Calculated properties

crystal, symmetry, case, observed, functional, remark, CBM depth below vacuum [eV]
hexagonal KZnP(11-20) surface, #187, 8.1 Å thick, -, r²SCAN+rVV10, -, 2.19
orthorhombic Li2SiO3(110) surface, #36, 4.7 Å thick, -, DFT (r2SCAN), -, 1.39
trigonal In2Ga2PSb3(11-20) surface, #156, 4.3 Å thick, -, DFT (PBEsol), -, 3.78
CdS, R3m, "(11-20) surface, 10.3 Å film", CdS (P63mc): electron affinity = 4.5 eV (n-type), mBEEF, -, 4.18
Tl3ClBr2, Immm, "(001) surface, 13.7 Å film", -, DFT (r2SCAN), -, 2.67
ScSbSe2Te, -, "neutral Se vacancy (next to 2 Sb and 1 Sc) in a sheet, 30-atom cell", -, DFT (LDA), doubtful, 4.43
orthorhombic SrCa2Te3(001) surface, #71, 13.6 Å thick, -, DFT (PBEsol), -, 3.18
trigonal Sn2TeS6, #162, "sheet, 4-layer slab", -, HSE06+D3, -, 4.76
ThCr2Si2-type BaRu2As2(101) surface, #139, 3.9 Å thick, -, DFT (r2SCAN), -, 4.13
YInSe3, P21/m, "(100) surface, 20.9 Å film", -, DFT (PBEsol), -, 3.96
Ga2TeS, -, sheet, -, HISS, -, 3.86
trigonal Ga2Al2NP3(11-20) surface, #156, 7.3 Å thick, -, HSE12, -, 3.44